DFT results

| crystal | symmetry | theory | K_0 [GPa] | experiment |
|---|---|---|---|---|
| hexagonal LaHf₃N₄ | P6₃/mmc | r²SCAN | 216 | - |
| monoclinic ordered Sr₀.₅Ca₀.₅O₂ | P2/c | r²SCAN | 89 | - |
| TiGeO4 | Cmmm | r²SCAN | 241 | - |
| tetragonal Pd₅HgP | P4/mmm | r²SCAN | 164 | - |
| rhombohedral Ti₃Si₂N₆ | R3̄m | r²SCAN | 119 | - |
| tetragonal BaSr₃Fe₂Ti₂O₁₂ | P4/mmm | r2SCAN+U | 171 | - |
| BeF2 | Cmcm | r²SCAN | 31 | BeF2 (amorphous): bulk modulus = 19 GPa (adiabatic) |
| Mg4W3Mo2N10H2 | Cmcm | r2SCAN+rVV10 | 244 | - |